When a Nb substitutional on Si (NbSi) in BaO8P2Si (C2/m) is calculated with r²SCAN with HSE06 band edges, the charge-state transition level (2-/3-) referenced to the VBM is 6.88 eV and the charge-state transition level (2-/3-) under the CBM is 0.52 eV.

We ran HSE06 hybrid DFT on a N interstitial (N(i)) in alpha-NaFeO2-type HfN2Sr (R-3m) (remark: further charges may be stable) and found that its charge-state transition level (2+/+) referenced to the VBM is 0.14 eV, its charge-state transition level (2+/+) under the CBM is 1.05 eV, its charge-state transition level (+/-) referenced to the VBM is 0.83 eV and its charge-state transition level (+/-) under the CBM is 0.36 eV.

When monoclinic CuO (C2/c) is calculated with PBE0 (remark: in its own antiferromagnetic order), the net magnetization is 0.00 μB per atom.

When Bi2GeO5(100)/Cu2CdSnS4(001) is calculated with r²SCAN+rVV10 with HSE06 band edges (remark: this method missed its lab check), the barrier height for electrons going from Cu2CdSnS4 to Bi2GeO5 is -0.49 eV.

When IrO6PdSr (P-31c) is calculated with r²SCAN + SOC, the iridium orbital moment m_orb for S ∥ c is -0.028 μ_B, the oxygen orbital moment m_orb for S ∥ c is 0.016 μ_B, the μ_orb of Ir (spins ∥ [1 −1 0]) is -0.002 μ_B and the μ_orb of O (spins ∥ [1 −1 0]) is 0.012 μ_B.

We ran HSE06 hybrid DFT on NaO6PdTe (P-31c) and found that its calculated E_gap is 0.38 eV.

We ran r²SCAN+rVV10 on AuMnRbS2 (Cmme) and found that its electric field gradient (EFG) V_zz at gold nuclei is -46.1 ×10²¹ V/m², its Au-site field-gradient asymmetry parameter is 0.67, its Au NQCC (absolute value) is 610 MHz and its frequency of the uppermost Au NQR line is 327 MHz.

When electrons as charge carriers in Ag2O4ScY (P-3m1) is calculated with HSE06 + SOC, the peak thermoelectric power factor per relaxation time at 600 K for a thermopower magnitude of 100 μV/K or more is 11 ×10¹⁰ W/(m K² s) and the peak thermoelectric power factor per relaxation time at 900 K for a thermopower magnitude of 100 μV/K or more is 25 ×10¹⁰ W/(m K² s).